Simulation summary

We ran r2SCAN+rVV10 on N/Ge(100)-(2×1) (atomic adsorption, each dimer precovered with one OH and one H, all OH on one side of the row) (0.78 adsorbates per nm²) (remark: the gap nearly closes, so it's sensitive to the cell and method; at best metastable, as a reacted form is lower in r2SCAN+rVV10; a bond of the surface opens) and found that its shortest interfacial N-Ge bond, adsorbate N to substrate Ge is 1.80 Å.